Computed values

HSE gives Mg4VO5 (C2/m) a computed smallest direct gap of 3.43 eV, a mass density of 4.02 g/cc and an energy relative to competing phases of 1 meV per atom.

rev-vdW-DF2 gives rock-salt lanthanum monoantimonide (Fm-3m) a computed bandgap energy of 0.00 eV. When it is measured, the band gap is 0 eV (NaCl type, a metal, no gap).

r²SCAN gives the (213) surface of FePt2Be (I4/mmm) a WF of 4.91 eV.

r²SCAN predicts that the (10-11) surface of ScRuGe (P-62m) has a surface energy γ of 1.98 J/m2.